cubic TlAg₃HfS₄ [P4̄3m] by r²SCAN+rVV10 → splitting of the top two valence bands 0.00 eV
rhombohedral InPF₆ [R3̄m] by r2SCAN meta-GGA → splitting of the top two valence bands 2.19 eV